DFT results

crystal; symmetry; system; measured; method; remark; result
cubic Ti6Ni7Al16; Fm-3m; silicon substituting for aluminum (12-fold site), 1 out of 16; -; BEEF-vdW; -; energy of substitution -0.31 eV
tetragonal TiAl; I41/amd; -; TiAl (δ): formation enthalpy = -73.9 kJ/mol; GGA-PBEsol; -; E_form -0.38 eV atom⁻¹
Ge4Bi2TaNbO12; P1; -; -; rev-vdW-DF2; -; average electron effective mass 1.41 m_e
orthorhombic CrCoB; Fmmm; (110) face, d_slab = 3.5 Å; -; r²SCAN; doubtful; total magnetic moment per atom 0.66 μB/atom
monoclinic PtPd8As2; C2/m; -; -; LDA; doubtful: it includes the strain energy of another functional's geometry; E_form -0.18 eV atom⁻¹
orthorhombic FeSi2; Cmce; -; formation enthalpy = -18.6 kcal/mol (298 K); r²SCAN; -; E_form -0.28 eV atom⁻¹
monoclinic Ca2AlGeAs; P21/m; (010) face, d_slab = 16.9 Å; -; HSE; -; E_vac − E_VBM 3.94 eV
cubic Cs2LiAlCl6; Fm-3m; lead substituting for aluminum, 1 out of 4; -; r²SCAN; -; "a-axis length 10.22 angstrom; mean dopant–neighbour distance over the 6 closest atoms 2.686 angstrom; relative change in volume per atom 4.149 %"
HgGa2Se2; C2/m; -; -; GGA-PBEsol; -; "directionally averaged hole effective mass (harmonic mean) 0.234 m_e; arithmetic mean of the Voigt and Reuss shear moduli 11.00 GPa; Young's modulus (Voigt–Reuss–Hill average) 28.09 GPa; Poisson's ratio (Voigt–Reuss–Hill average) 0.277; polycrystalline longitudinal sound velocity 2.382 km s⁻¹"
trigonal ZrTi3C2S2; P3m1; neutral vacancy on the zirconium sublattice, pure-element reservoirs, 32-atom supercell; -; HSE; doubtful: it includes the strain energy of another functional's geometry; defect formation energy 4.69 eV
orthorhombic Ti2MoGe2Si4; C222; -; -; HSEsol; -; calculated electronic band gap 0.00 eV
orthorhombic TaPt; Pmma; -; -; r²SCAN+SOC; -; near-Fermi-level density of states (DOS, window half-width ≈ 0.4 eV) 0.503 states/eV per atom